According to r2SCAN + spin-orbit coupling, AcGeSbO6 [P-31c] has a valence-band spin splitting Δ$_v$ of 0.00 meV, a valence-band spin-splitting constant of 0.00 eV Å, a conduction-band spin splitting Δ$_c$ of 0.00 meV and a conduction-band spin-splitting constant α of 0.00 eV Å.

At the r2SCAN+rVV10 level, C$_{13}$H$_{18}$Cl$_2$FeN$_4$O [P1, #1] shows an elastic tensor component C$_{24}$ of -0.6 GPa, an elastic tensor component C$_{25}$ of -0.4 GPa, an elastic tensor component C$_{26}$ of -3.1 GPa, an elastic tensor component C$_{34}$ of 0.9 GPa, an elastic tensor component C$_{35}$ of 0.7 GPa and an elastic tensor component C$_{36}$ of -2.9 GPa.

At the r2SCAN level, BaNi2In [P63/mmc] shows an ε$_2$ at 3 eV excluding the intraband (Drude) term of 5.9 and an ε$_2$ at 5 eV excluding the intraband (Drude) term of 4.1.

At the r2SCAN+U level, CaUTaO6 [P-31c] shows a CBM effective mass of 6.30 m₀.

According to r2SCAN+U, Cs$_2$RbVF$_6$ [R$\bar{3}$m, #166] has a formation energy per atom of -3.2 eV atom⁻¹.

At the HSE06 level, m = 4 monophosphate tungsten bronze W$_2$O$_4$(PO$_4$) shows a size of the largest magnetic moment inside any tungsten atomic sphere of 0.25 μB.

At the r2SCAN level, PdCuGa$_4$ [I4/mcm, #140] shows a ρ × λ (worst axis) of 9.75 ×10⁻¹⁶ Ω m².

At the r2SCAN+U level, rhombohedral LaNiO$_3$ shows a d$_{NN}$(Ni–O) of 1.95 Å and a d$_{NN}$(La–O) of 2.45 Å.

According to r2SCAN, MnNiRhSn [F$\bar{4}$3m, #216] has a formation energy per atom of -0.4 eV atom⁻¹.

According to r2SCAN, ScZrAu [Cmcm, #63] has a Drude plasma energy ħΩ_p of 3.09 eV, an RMS Fermi velocity of 3.13 ×10⁵ m/s, a product of electrical resistivity ρ and carrier mean free path λ of 17.7 ×10⁻¹⁶ Ω m², a minimum plasma energy ħω_p of 2.50 eV, a plasma frequency along the direction where it is highest of 3.55 eV and an electrical resistivity times electron mean free path (ρ·λ) for transport along the best axis of 15.0 ×10⁻¹⁶ Ω m².

According to r2SCAN+rVV10, Sr$_3$Sc$_2$HfAs$_6$ [C2/m, #12] has a real dielectric function ε$_1$(633 nm) of 3.9 and a dielectric loss factor ε″ at 633 nm wavelength of 9.0.

According to r2SCAN, NbCrGa [Amm2, #38] has a net spin moment of 0.0 μB per atom.